Simulation summary

Pd-doped Σ11 (113)[1-10] symmetric tilt grain boundary in fcc Rh, one solute atom per 0.84 nm² by RPBE (remark: the same calculation in r2SCAN missed its lab check) -> ΔE_seg for the most stable segregation site, bulk Rh substitutional reference (negative = attractive) -0.16 eV